Relaxed structures from a DFT study of Al on W's site at the 1/2⟨111⟩ edge dislocation in W (Im-3m)

They can include metastable forms and reference structures, such as a clean host or a free molecule. Learned potentials proposed many of the starting structures, and made any amorphous part.

The defect in the dipole's cell (AlW608), relaxed in PBEsol with the first 428 atoms held:
609
Lattice="39.8148 0 0 0.4843 31.2347 -2.5757 0 0 7.7272" pbc="T T T"
W 19.298 15.622 -1.289
W 0.711 15.689 -1.291
W 3.355 15.82 -1.294
W 16.659 15.759 -1.286
W 6.01 15.929 -1.294
W 14.012 15.882 -1.284
W 8.679 15.984 -1.291
W 11.351 15.967 -1.287
W 3.272 20.339 -1.292
W 16.762 20.297 -1.286
W 5.967 20.417 -1.292
W 11.377 20.444 -1.288
W 14.076 20.389 -1.286
W 8.672 20.455 -1.29
W 3.152 24.807 -1.289
W 16.925 24.777 -1.291
W 5.909 24.88 -1.291
W 8.663 24.918 -1.29
W 11.415 24.911 -1.289
W 14.168 24.861 -1.289
W 19.92 29.047 -1.291
W 40.011 29.091 -1.287
W 3.028 29.21 -1.289
W 17.08 29.177 -1.29
W 5.849 29.31 -1.29
W 14.257 29.289 -1.29
W 8.653 29.368 -1.291
W 11.45 29.361 -1.29
W 5.374 9.097 -0.057
W 7.901 9.272 -0.063
W 0.574 0.068 -0.001
W 17.627 0.074 -0.002
W 3.426 0.197 -0.001
W 14.772 0.211 -0.003
W 6.273 0.311 -0.003
W 11.928 0.324 0
W 9.102 0.365 -0.002
W 26.237 4.12 -0.001
W 29.012 4.095 0
W 31.789 4.123 0.001
W 23.455 4.192 0
W 34.573 4.195 0
W 20.657 4.295 0.002
W 37.372 4.295 -0.003
W 0.37 4.408 -0.006
W 17.84 4.415 0.005
W 3.21 4.536 -0.01
W 14.991 4.553 0.006
W 6.105 4.687 -0.01
W 12.079 4.715 -0.001
W 9.093 4.819 0
W 23.569 8.638 -0.002
W 26.292 8.576 -0.002
W 29.019 8.553 -0.001
W 31.748 8.574 0.001
W 34.474 8.634 0.002
W 20.855 8.729 0.001
W 37.193 8.722 -0.002
W 18.154 8.838 0.008
W 39.901 8.827 -0.008
W 2.76 8.949 -0.023
W 15.489 8.968 0.026
W 10.375 9.293 0.041
W 37.052 13.234 0.002
W 21.007 13.252 -0.003
W 18.364 13.384 -0.001
W 39.701 13.363 0
W 2.523 13.502 -0.004
W 15.731 13.528 0.002
W 5.157 13.643 -0.005
W 7.801 13.742 -0.004
W 13.098 13.666 0.002
W 10.452 13.753 0
W 18.472 17.949 0.001
W 2.43 18.047 -0.005
W 5.097 18.148 -0.005
W 15.82 18.071 0.002
W 7.779 18.21 -0.003
W 10.468 18.217 0
W 13.151 18.166 0.002
W 18.644 22.481 -0.005
W 2.308 22.552 -0.002
W 5.031 22.632 -0.004
W 15.933 22.578 -0.001
W 7.758 22.681 -0.003
W 10.486 22.687 -0.001
W 13.212 22.651 0
W 18.875 26.91 -0.005
W 2.158 26.983 0
W 16.072 27.02 -0.002
W 4.952 27.076 -0.002
W 7.733 27.134 -0.003
W 10.508 27.145 -0.002
W 13.285 27.104 -0.001
W 21.919 31.124 0
W 36.119 31.087 -0.002
W 38.972 31.217 -0.001
W 12.895 9.13 0.063
W 7.845 6.914 1.249
W 25.276 1.925 1.288
W 28.078 1.872 1.288
W 30.875 1.887 1.288
W 22.458 2.027 1.288
W 33.685 1.962 1.288
W 36.509 2.071 1.286
W 19.623 2.152 1.289
W 39.346 2.193 1.285
W 2.385 2.325 1.284
W 16.77 2.29 1.288
W 13.895 2.44 1.286
W 5.261 2.468 1.286
W 8.141 2.579 1.282
W 11.014 2.568 1.288
W 28.098 6.325 1.287
W 30.85 6.332 1.288
W 22.591 6.436 1.289
W 25.346 6.362 1.287
W 33.605 6.383 1.288
W 19.829 6.534 1.292
W 36.365 6.465 1.286
W 17.058 6.646 1.3
W 39.13 6.564 1.281
W 2.091 6.674 1.271
W 4.908 6.789 1.259
W 14.248 6.765 1.31
W 11.331 6.902 1.325
W 25.418 10.831 1.284
W 28.12 10.79 1.286
W 30.826 10.796 1.288
W 33.528 10.847 1.29
W 22.728 10.913 1.284
W 36.219 10.936 1.29
W 20.054 11.022 1.287
W 38.894 11.047 1.287
W 17.401 11.149 1.293
W 1.731 11.175 1.279
W 4.355 11.326 1.27
W 14.775 11.3 1.302
W 6.958 11.479 1.267
W 9.565 11.543 1.288
W 12.173 11.461 1.306
W 20.178 15.576 1.285
W 1.592 15.734 1.284
W 17.539 15.714 1.289
W 14.896 15.844 1.292
W 4.239 15.86 1.281
W 12.24 15.945 1.29
W 6.899 15.955 1.283
W 9.57 15.986 1.287
W 1.483 20.271 1.284
W 17.653 20.261 1.288
W 4.169 20.369 1.283
W 6.868 20.435 1.285
W 12.278 20.431 1.289
W 14.973 20.361 1.29
W 9.574 20.457 1.287
W 1.309 24.746 1.289
W 17.845 24.745 1.283
W 4.072 24.835 1.286
W 15.086 24.836 1.286
W 6.828 24.898 1.285
W 9.58 24.921 1.286
W 12.332 24.899 1.287
W 20.871 29.001 1.285
W 1.141 29.131 1.288
W 18.025 29.135 1.285
W 3.97 29.246 1.286
W 6.786 29.336 1.285
W 12.383 29.343 1.285
W 15.196 29.255 1.286
W 9.586 29.374 1.285
W 3.644 8.994 2.544
W 6.228 9.16 2.504
W 8.746 9.3 2.54
W 18.579 0.028 2.575
W 1.525 0.112 2.575
W 4.377 0.238 2.574
W 15.724 0.166 2.573
W 7.218 0.338 2.571
W 12.874 0.291 2.574
W 10.042 0.362 2.574
W 27.163 4.106 2.575
W 29.937 4.099 2.576
W 32.716 4.143 2.576
W 24.384 4.164 2.575
W 35.505 4.226 2.575
W 21.591 4.258 2.577
W 38.308 4.331 2.572
W 1.313 4.449 2.568
W 18.781 4.373 2.579
W 15.946 4.505 2.583
W 4.167 4.583 2.566
W 7.089 4.737 2.574
W 13.058 4.661 2.581
W 10.076 4.81 2.566
W 24.476 8.614 2.573
W 27.2 8.563 2.574
W 29.928 8.555 2.576
W 32.656 8.59 2.577
W 21.758 8.696 2.575
W 35.381 8.661 2.577
W 19.052 8.8 2.581
W 38.098 8.755 2.572
W 0.982 8.865 2.564
W 16.375 8.921 2.593
W 13.754 9.07 2.625
W 11.222 9.255 2.642
W 21.891 13.211 2.572
W 19.244 13.339 2.574
W 37.936 13.276 2.577
W 0.766 13.408 2.574
W 16.608 13.479 2.577
W 3.401 13.55 2.571
W 13.976 13.623 2.578
W 6.037 13.683 2.571
W 11.336 13.732 2.577
W 8.685 13.758 2.573
W 19.353 17.905 2.576
W 0.66 17.966 2.572
W 16.705 18.033 2.577
W 3.317 18.084 2.57
W 14.043 18.138 2.578
W 5.99 18.174 2.571
W 8.675 18.219 2.573
W 11.364 18.205 2.576
W 16.838 22.548 2.574
W 3.215 22.581 2.572
W 14.12 22.63 2.576
W 5.939 22.653 2.572
W 8.667 22.688 2.573
W 11.395 22.68 2.575
W 19.814 26.871 2.57
W 40.102 26.911 2.577
W 3.09 27.016 2.574
W 17.005 26.986 2.572
W 5.88 27.1 2.573
W 8.658 27.144 2.573
W 11.433 27.137 2.574
W 14.212 27.08 2.574
W 22.871 31.078 2.576
W 37.07 31.13 2.574
W 20.015 31.216 2.575
W 3.022 6.712 3.841
W 5.87 6.835 3.829
W 5.223 11.382 3.842
W 7.826 11.514 3.846
W 26.212 1.9 3.864
W 29.01 1.869 3.864
W 31.81 1.906 3.864
W 23.399 1.989 3.863
W 34.625 1.996 3.863
W 20.57 2.109 3.864
W 37.454 2.111 3.861
W 0.48 2.236 3.86
W 17.724 2.243 3.864
W 3.342 2.372 3.86
W 14.856 2.39 3.862
W 6.223 2.512 3.862
W 11.973 2.532 3.86
W 9.099 2.584 3.859
W 26.263 6.345 3.862
W 29.015 6.322 3.863
W 31.768 6.345 3.864
W 23.51 6.408 3.863
W 34.524 6.407 3.863
W 20.75 6.499 3.866
W 37.286 6.497 3.86
W 0.238 6.599 3.854
W 17.984 6.607 3.872
W 15.193 6.724 3.884
W 8.96 6.919 3.85
W 12.319 6.864 3.899
W 26.318 10.813 3.861
W 29.022 10.786 3.862
W 31.728 10.808 3.864
W 23.624 10.882 3.859
W 34.427 10.874 3.866
W 20.943 10.983 3.861
W 37.113 10.971 3.865
W 18.283 11.105 3.866
W 39.78 11.088 3.86
W 2.609 11.222 3.852
W 15.648 11.246 3.874
W 13.041 11.413 3.883
W 10.437 11.53 3.874
W 39.646 15.643 3.862
W 18.419 15.668 3.863
W 2.473 15.778 3.858
W 15.778 15.802 3.867
W 5.124 15.897 3.857
W 13.127 15.916 3.867
W 7.788 15.974 3.86
W 10.46 15.981 3.864
W 18.542 20.222 3.863
W 2.377 20.306 3.859
W 15.868 20.331 3.865
W 5.068 20.395 3.859
W 7.77 20.447 3.861
W 13.178 20.412 3.865
W 10.476 20.453 3.863
W 18.767 24.71 3.857
W 2.231 24.778 3.863
W 16.005 24.808 3.861
W 4.99 24.859 3.861
W 7.746 24.911 3.861
W 10.498 24.919 3.862
W 13.25 24.882 3.862
W 39.063 29.049 3.864
W 18.971 29.092 3.86
W 2.086 29.171 3.863
W 16.137 29.217 3.861
W 4.91 29.28 3.861
W 13.319 29.319 3.861
W 7.72 29.356 3.861
W 10.518 29.371 3.861
W 16.676 0.12 5.149
W 5.325 0.277 5.149
W 13.822 0.253 5.149
W 8.161 0.356 5.148
W 36.438 4.259 5.149
W 39.246 4.369 5.146
W 2.259 4.491 5.142
W 5.133 4.634 5.141
W 11.078 4.768 5.137
W 25.384 8.593 5.149
W 39.001 8.79 5.146
W 1.873 8.905 5.135
W 4.513 9.043 5.108
W 7.064 9.223 5.073
W 22.777 13.173 5.147
W 20.125 13.295 5.148
W 1.645 13.455 5.149
W 4.278 13.598 5.146
W 6.918 13.717 5.147
W 1.544 18.008 5.147
W 4.206 18.118 5.146
W 6.884 18.195 5.147
W 17.742 22.515 5.148
W 4.122 22.608 5.147
W 6.848 22.669 5.148
W 17.939 26.949 5.147
W 6.806 27.119 5.148
W 9.583 27.148 5.149
W 15.141 27.052 5.149
W 39.438 0.025 5.15
W 2.475 0.155 5.151
W 10.984 0.347 5.151
W 25.311 4.14 5.151
W 28.088 4.098 5.151
W 30.863 4.108 5.152
W 22.524 4.224 5.152
W 33.644 4.167 5.151
W 19.72 4.334 5.154
W 16.896 4.459 5.158
W 14.028 4.606 5.156
W 8.095 4.783 5.159
W 28.11 8.556 5.15
W 30.838 8.562 5.152
W 33.565 8.611 5.153
W 22.663 8.666 5.15
W 36.287 8.69 5.151
W 19.952 8.763 5.154
W 17.263 8.878 5.163
W 14.616 9.017 5.187
W 12.057 9.2 5.225
W 9.556 9.3 5.156
W 38.819 13.319 5.152
W 17.486 13.431 5.151
W 14.854 13.577 5.154
W 12.218 13.703 5.154
W 9.568 13.762 5.15
W 17.589 17.992 5.153
W 14.932 18.106 5.154
W 9.572 18.221 5.15
W 12.259 18.189 5.153
W 1.403 22.52 5.151
W 15.027 22.606 5.151
W 9.577 22.69 5.15
W 12.304 22.668 5.151
W 1.223 26.947 5.152
W 4.022 27.047 5.15
W 12.358 27.123 5.15
W 23.822 31.034 5.152
W 20.968 31.17 5.151
W 38.021 31.173 5.15
W 27.145 1.883 6.44
W 29.943 1.875 6.44
W 32.746 1.932 6.439
W 24.338 1.955 6.439
W 35.567 2.032 6.438
W 21.515 2.067 6.44
W 18.675 2.197 6.44
W 38.399 2.151 6.436
W 1.431 2.28 6.436
W 15.814 2.339 6.439
W 4.301 2.42 6.437
W 12.933 2.49 6.436
W 7.182 2.55 6.436
W 10.057 2.582 6.439
W 27.181 6.332 6.438
W 29.933 6.325 6.439
W 24.428 6.383 6.439
W 32.686 6.362 6.44
W 35.444 6.435 6.438
W 21.671 6.467 6.441
W 38.208 6.53 6.435
W 1.163 6.636 6.426
W 18.907 6.569 6.446
W 3.961 6.749 6.413
W 6.849 6.882 6.393
W 27.219 10.799 6.437
W 29.924 10.788 6.439
W 32.629 10.825 6.441
W 21.835 10.947 6.436
W 24.52 10.855 6.435
W 35.324 10.903 6.442
W 38.005 11.008 6.439
W 0.849 11.131 6.433
W 19.167 11.063 6.44
W 16.523 11.196 6.447
W 3.483 11.273 6.424
W 6.089 11.435 6.417
W 8.694 11.537 6.429
W 16.128 6.685 6.456
W 13.293 6.811 6.466
W 10.273 6.922 6.451
W 13.906 11.357 6.457
W 11.304 11.501 6.455
W 29.908 19.703 -1.281
W 27.302 19.756 -1.309
W 32.518 19.799 -1.265
W 24.703 19.898 -1.31
W 35.117 19.966 -1.272
W 22.082 20.053 -1.299
W 37.748 20.111 -1.282
W 0.592 20.234 -1.29
W 19.433 20.182 -1.291
W 28.286 24.318 -1.323
W 25.299 24.439 -1.319
W 34.617 24.49 -1.261
W 22.468 24.559 -1.308
W 37.426 24.606 -1.275
W 0.386 24.713 -1.285
W 19.689 24.673 -1.297
W 28.535 28.659 -1.29
W 31.402 28.681 -1.284
W 25.659 28.76 -1.286
W 34.283 28.813 -1.288
W 22.779 28.906 -1.29
W 37.158 28.96 -1.287
W 31.714 24.346 -1.245
W 26.566 22.056 -0.092
W 29.024 13.023 -0.001
W 31.712 13.048 0.001
W 23.665 13.14 -0.004
W 26.337 13.057 -0.004
W 34.39 13.122 0.004
W 29.027 17.484 -0.002
W 31.681 17.523 0.004
W 26.388 17.553 -0.005
W 34.32 17.642 0.006
W 23.748 17.675 -0.006
W 21.115 17.816 -0.002
W 36.953 17.786 0.003
W 39.593 17.922 -0.002
W 29.066 21.955 -0.011
W 23.997 22.233 -0.037
W 34.086 22.193 0.045
W 36.721 22.337 0.021
W 21.341 22.367 -0.017
W 39.411 22.452 0.003
W 30.477 26.435 0.001
W 27.507 26.48 0.005
W 24.563 26.642 -0.007
W 33.443 26.598 0.008
W 36.327 26.748 0.008
W 21.698 26.785 -0.009
W 39.161 26.873 0.003
W 27.611 30.897 -0.001
W 30.434 30.883 0.001
W 24.771 30.993 0
W 33.266 30.96 0.002
W 31.538 22 0.108
W 26.28 24.392 1.246
W 25.471 15.333 1.283
W 28.136 15.265 1.284
W 30.808 15.269 1.289
W 33.472 15.345 1.292
W 22.82 15.446 1.283
W 36.124 15.463 1.291
W 38.766 15.598 1.287
W 28.187 19.736 1.283
W 30.783 19.715 1.3
W 25.571 19.843 1.264
W 33.381 19.854 1.311
W 22.96 20.006 1.274
W 35.99 20.02 1.301
W 20.317 20.14 1.282
W 38.633 20.154 1.291
W 29.483 24.277 1.306
W 32.704 24.397 1.323
W 23.404 24.52 1.265
W 35.563 24.528 1.311
W 20.613 24.637 1.276
W 38.355 24.644 1.297
W 26.618 28.717 1.288
W 29.491 28.65 1.289
W 32.361 28.718 1.29
W 23.736 28.857 1.286
W 35.245 28.864 1.289
W 38.111 29.004 1.289
W 27.409 22.02 2.486
W 24.874 22.182 2.523
W 27.232 13.04 2.573
W 29.92 13.025 2.576
W 24.554 13.109 2.571
W 32.606 13.068 2.578
W 35.279 13.158 2.579
W 27.263 17.514 2.57
W 29.914 17.479 2.577
W 24.626 17.631 2.569
W 32.564 17.553 2.583
W 35.197 17.69 2.581
W 21.993 17.77 2.572
W 37.831 17.833 2.576
Al 29.891 21.904 2.62
W 34.947 22.244 2.612
W 22.23 22.325 2.555
W 19.549 22.443 2.568
W 37.617 22.377 2.587
W 0.496 22.487 2.579
W 28.498 26.437 2.585
W 31.475 26.481 2.577
W 25.53 26.591 2.566
W 34.409 26.649 2.583
W 22.647 26.74 2.566
W 37.276 26.791 2.582
W 28.553 30.881 2.575
W 31.375 30.9 2.579
W 25.72 30.954 2.576
W 34.214 30.999 2.576
W 32.381 22.083 2.659
W 26.435 19.798 3.837
W 23.833 19.956 3.844
W 27.235 24.356 3.825
W 24.342 24.481 3.834
W 21.537 24.598 3.848
W 26.359 15.306 3.859
W 29.026 15.259 3.863
W 31.698 15.286 3.867
W 23.702 15.405 3.858
W 34.359 15.38 3.868
W 21.059 15.533 3.86
W 37.005 15.508 3.866
W 29.033 19.692 3.86
W 31.629 19.775 3.871
W 34.247 19.908 3.884
W 21.2 20.097 3.855
W 36.866 20.068 3.871
W 39.519 20.194 3.864
W 30.667 24.27 3.879
W 33.667 24.448 3.896
W 36.495 24.567 3.879
W 39.279 24.679 3.87
W 27.578 28.678 3.861
W 30.447 28.657 3.869
W 24.696 28.809 3.863
W 33.323 28.765 3.865
W 36.202 28.912 3.864
W 21.822 28.955 3.861
W 28.127 13.029 5.15
W 25.444 13.079 5.147
W 28.148 17.496 5.149
W 25.506 17.589 5.145
W 22.871 17.723 5.146
W 28.258 21.96 5.054
W 25.728 22.129 5.086
W 23.121 22.281 5.119
W 20.446 22.405 5.142
W 29.485 26.412 5.149
W 26.501 26.542 5.15
W 23.6 26.694 5.142
W 20.754 26.829 5.144
W 30.816 13.033 5.152
W 33.499 13.093 5.154
W 36.166 13.194 5.155
W 30.8 17.498 5.156
W 33.437 17.602 5.155
W 36.075 17.737 5.155
W 20.235 17.861 5.151
W 38.711 17.879 5.15
W 30.721 21.953 5.224
W 33.231 22.134 5.221
W 35.837 22.292 5.175
W 38.51 22.416 5.16
W 32.455 26.531 5.157
W 35.372 26.701 5.16
W 38.22 26.833 5.156
W 26.666 30.923 5.15
W 29.492 30.875 5.152
W 32.319 30.926 5.154
W 35.165 31.04 5.151
W 27.244 15.279 6.436
W 29.918 15.262 6.44
W 32.588 15.311 6.443
W 24.585 15.368 6.433
W 35.242 15.421 6.443
W 21.939 15.488 6.435
W 37.886 15.552 6.441
